| Compound | Symmetry | Case | Theory | Remark | Result |
|---|---|---|---|---|---|
| ScIn3Zn2N2 | Amm2 | - | r2SCAN meta-GGA | - | density 6.732 g/cm3; average nearest-neighbor distance 2.412 Å; lattice parameter a 4.462 Å; cell length b 3.502 Å; cell parameter along the c axis 17.30 Å; average distance between Sc and its 2 nearest neighbours 2.112 Å |
| NbCu₂ (11-20) surface | P6/mmm | 6.4 Å thick layer | mBEEF | doubtful: it includes the strain energy of another functional's geometry | surface formation energy 2.14 J/m² |